First-principles data

Q: What does r2SCAN+rVV10 give for monoclinic Cs2S2O5 (101) (No. 11)?
A: The surface formation energy is 0.29 J/m².

Task: estimate the r2SCAN+rVV10 result for hexagonal ZrNi2Be3 (11-21) (No. 191).
Answer: electron work function 4.29 eV

Q: What does r2SCAN+U give for monoclinic TlPbCuSiO4 (No. 14)?
A: The elastic shear modulus is 14 GPa and the modulus of elasticity is 35 GPa.

Q: What does r2SCAN meta-GGA give for AgAuZn2 (P4/mmm)?
A: The spin polarization of the current (negative for minority spin) is 0.00 %, the minimum plasma energy ħω_p over all directions is 8.86 eV, the ωp (maximum over directions) is 9.28 eV, the resistivity × mean free path (ρλ) is 8.8 10⁻¹⁶ Ω m², the product of bulk resistivity and mean free path along the most favourable axis is 8.5 10⁻¹⁶ Ω m² and the resistivity × electron MFP, worst axis is 9.5 10⁻¹⁶ Ω m².

Q: What does r2SCAN meta-GGA give for orthorhombic Al3Ge (No. 63)?
A: The spin polarization of the current (negative for minority spin) is 0.00 %, the minimum plasma energy ħω_p over all directions is 1.28 eV, the ωp (maximum over directions) is 8.21 eV, the resistivity × mean free path (ρλ) is 12.5 10⁻¹⁶ Ω m², the product of bulk resistivity and mean free path along the most favourable axis is 7.9 10⁻¹⁶ Ω m² and the resistivity × electron MFP, worst axis is 160.2 10⁻¹⁶ Ω m².

Task: estimate the perturbation theory (r2SCAN) result for monoclinic Au6Sn7Si3P12 (No. 5).
Answer: AMSET input high-frequency relative permittivity 25.4

Q: What does HSE06 hybrid DFT give for Rb3Tl4Br7 (Cmmm)?
A: The computed bandgap is 3.35 eV.

Task: estimate the r2SCAN+rVV10 result for orthorhombic YCdZn2P3 (No. 36).
Answer: volume 20.3 Å³ per atom

Task: estimate the r2SCAN meta-GGA result for monoclinic GeB4O8 (No. 5).
Answer: theoretical density 3.37 g cm⁻³, formation energy with respect to competing phases 58 meV/atom and cohesive energy 6.27 eV atom⁻¹

Task: estimate the Boltzmann equation in PET-MAD, on a structure that the potential relaxed and DFT didn't result for monoclinic TlMg3PdV3O12 (No. 15) (temperature: 300).
Answer: average κL at 300 K (MLIP, BTE) 2.37 W/mK, lattice thermal conductivity along the most conductive direction at 300 K from the Boltzmann transport equation with a machine-learned potential 2.61 W/mK, lowest directional lattice thermal conductivity at 300 K from the Boltzmann transport equation with a machine-learning interatomic potential 2.19 W/mK, lattice thermal conductivity anisotropy ratio κ_max/κ_min at 300 K (BTE, machine-learned potential) 1.19, directionally averaged lattice thermal conductivity κL of the isotopically pure crystal at 300 K from the phonon BTE with an ML potential 2.39 W/mK and average phonon broadening relative to mode frequency at 300 K from the BTE with a machine-learning force field 2.00 %

Q: What does rev-vdW-DF2 give for orthorhombic Cs3AuBr (No. 40)?
A: The total magnetic moment per atom is 0.00 μB per atom.

Q: What does Eliashberg theory (on r2SCAN's linear response, with PBEsol's spin-orbit correction) give for TaCoNiB2 (I-4m2) (spin-orbit: if heavy)?
A: The r2SCAN superconducting transition temperature from isotropic Eliashberg theory including any spin-orbit correction is 0.0 K, the r2SCAN superconducting critical temperature from the anisotropic Eliashberg equations with any spin–orbit coupling (SOC) correction applied is 0.0 K, the electron-phonon interaction constant λ is 0.30, the ω_log is 27.1 meV, the Sommerfeld coefficient γ (r2SCAN, SOC-corrected where applicable) is 5.86 mJ/(mol K²) and the λ⟨ω²⟩ (r2SCAN, with any SOC correction) is 492 meV².